At the GW (G0W0@HSE06) level, SnGeO4 (Cmmm) ((100) biaxial strain, ε = -2.4%) shows a computed minimum direct band gap of 4.287 eV.
At the r²SCAN+rVV10 level, gray arsenic (R-3m) ((0001) biaxial strain, ε = +2.4%) shows an E_strained − E_unstrained of 10.83 meV atom⁻¹ and a mean in-plane normal stress in the tension-positive convention of 3.340 GPa.
According to r2SCAN, HfMn4Zn (F-43m) has a heat of formation of 0.23 eV per atom.
According to PBEsol, LaCo2Zn2 (I4/mmm) (in the unit cell of LaPt2Zn2) has a single-crystal elastic constant C13 of 22.24 GPa, a single-crystal elastic constant C33 of 54.57 GPa, a single-crystal elastic constant C44 of 24.72 GPa, a largest atomic spin magnetic moment of 0.948 Bohr magnetons, a Voigt-Reuss-Hill Poisson ratio ν_VRH of 0.244 and a polycrystalline P-wave velocity of 2.971 km s⁻¹.
At the rev-vdW-DF2 level, arsenic monosulfide (C2/c) (remark: doubtful) shows an electron effective mass m* of 0.63 m0.
According to B3LYP, SrCdYTaO6 (F-43m) (in the unit cell of SrMgYTaO6) has a computed minimum direct band gap of 3.857 eV.
According to MS2, YScInN3 (Imm2) (+1.5% uniaxial strain along [001], other dimensions held) (remark: doubtful) has a hole conductivity effective mass (directional harmonic mean) of 0.623 m0.
According to r2SCAN, Ba2CaSe2F2 (P-4m2) has a volume per atom of 26.9 Å3/atom.
At the LDA level, Co2Au10InSn3 (Cm) (NSP calculation) (remark: doubtful: it includes the strain energy of another functional's geometry) shows an E − E(FM start) of -23.35 meV per Co atom.
According to WC, RuSn2 (P4/mmm) has a density of electronic states g(E) within roughly 0.2 eV on either side of the Fermi level of 0.516 states/eV per atom and a ⟨vF⟩ of 2.851 10⁵ m/s.
At the AM05 level, BaCu (Pnma) shows a density of electronic states g(E) within roughly 0.2 eV on either side of the Fermi level of 0.648 states/eV per atom.
According to r2SCAN, GdSH (P-6m2) has a volume per atom of 15.7 Å3/atom.
At the EV93 level, Mg4SiGe3P2As6 (P1) (-1.5% uniaxial strain parallel to [001]) shows a computed minimum direct band gap of 1.637 eV.
At the rSCAN level, Li2MgCl4 (Cmmm) (in the unit cell of Li2MgBr4) shows an electron effective mass m* of 0.44 m0.
At the PET-OMat-S (machine-learned potential) level, Sn5SiN8 (R-3m) shows a Hill-averaged shear modulus GH of 104.0 GPa, a Hill-averaged Young's modulus of 258.6 GPa, a single-crystal elastic constant C11 of 333.1 GPa, a single-crystal elastic constant C12 of 115.3 GPa, a single-crystal elastic constant C13 of 50.32 GPa and a single-crystal elastic constant C33 of 418.2 GPa.
According to TASK, AlB4N5 (I-4m2) ((100) biaxial strain, ε = -1%) has an electron effective mass m* of 0.47 m0.
According to r2SCAN, Ge3Si3C2 (Pmm2) (-2.4% uniaxial strain parallel to [001]) has a median photon energy of the optical transitions of 4.627 eV, an E_strained − E_unstrained of 4.907 meV atom⁻¹ and an applied uniaxial stress (σ > 0 for tension) of -4.030 GPa.
According to rVV10, C10H4As2S2 (P2_1/c) has an electron effective mass m* of 2.21 m0.
According to mBEEF, Na3NiO2 (P42/mnm) (spins alternating (001) planes) has a largest atomic spin magnetic moment of 0.852 Bohr magnetons.
According to SCAN, Cu4SrCS (P-6m2) has a density of electronic states g(E) within roughly 0.2 eV on either side of the Fermi level of 0.222 states/eV per atom.
At the MACE-MPA-0 (machine-learned potential) level, Ga4BAs3Sb2 (Cm) shows a lowest optical-branch frequency at the BZ center (negative for an imaginary mode) of 58.32 cm⁻¹.
At the SevenNet-l3i5+D3(BJ) (machine-learned potential) level, CBr2OS (P2_1/c) (remark: doubtful: it relaxed to a cell whose proportions differ from the given one's by over 8%; without LO-TO splitting) shows a highest optical phonon frequency at Γ of 1780 cm⁻¹.
According to r2SCAN, TaPtCoZn (F-43m) (remark: not the ground state) has a density of electronic states g(E) within roughly 0.2 eV on either side of the Fermi level of 0.190 states/eV per atom, a ⟨vF⟩ of 3.712 10⁵ m/s, an electron spin polarization in an energy window around EF of 64.49 %, a Hill-averaged shear modulus GH of 71.79 GPa, a Hill-averaged Young's modulus of 193.2 GPa and a single-crystal elastic constant C11 of 247.4 GPa.
According to EV93, Ba2AsBr (R-3m) (remark: doubtful) has a hole conductivity effective mass (directional harmonic mean) of 1.705 m0.